Computed values

Compound  Space group  Method  Refractive index at 589 nm (at 18° from a)  Refractive index at 589 nm (at 27° from b)  Refractive index at 589 nm (at 31° from c)
C18H11IN2O  P-1  r2SCAN+rVV10 shifted to the HSE06 gap  1.64  2.19  2.71